First-principles data

Formula; Space group; Functional; Remark; Result
Ta₂WS₆(001) surface; C2/m; DFT-r2SCAN; -; work function 5.6 eV
TaIrB(102) surface; Pnma; DFT-r2SCAN; -; surface energy 3.0 J/m²
Tl6Si2O7; P-3; DFT-r2SCAN; -; net moment 0.0 μB per atom
KSbO2; C2/c; DFT-HSE06; -; "theoretical least direct gap 2.82 eV; theoretical band gap with spin-orbit coupling 2.83 eV"
Ta₂Te; P4/nmm; DFT-PBEsol; -; volume 21 Å³ per atom
perovskite barium hafnium sulfide; -; DFT-r2SCAN; -; electronic permittivity by r2SCAN 7.69
Cd₄Ta₂O₉; P-3c1; DFT-r2SCAN; -; volume 13 Å³ per atom
Zr₂TiSi; P4₂/n; DFT-r2SCAN; -; "density 5.50 g/cm³; cohesive energy 5.69 eV/atom; states at Fermi level 0.838 per eV per atom"
CsLiSn2; R-3m; r2SCAN+rVV10; -; net moment 0.0 μB per atom
Zn5Ga3Al2As5S5; Pmm2; DFT-r2SCAN; -; "shear modulus 40 GPa; Young's modulus 103 GPa"
In2GaAl14Sb17; Cm; r2SCAN+rVV10; -; bulk modulus 56 GPa
Pb₁₅PtZr₄Ti₁₂O₄₈; Cm; r2SCANh; -; volume 13 Å³ per atom
Y₃AlThGe₃O₁₄(10-11) surface; R-3m; DFT-r2SCAN; may be polar; surface energy 1.3 J/m²
LiMoF7; P213; r2SCAN+U+rVV10; -; net moment 0.0 μB per atom
Cs2BaZn4Ga4Sb8O32; P-4; DFT-r2SCAN; -; "density 6.13 g/cm³; energy above competing phases 40 meV/atom; cohesive energy 4.38 eV/atom"
thallium(I) metavanadate; Pbcm; DFT-r2SCAN; -; theoretical least direct gap 3.15 eV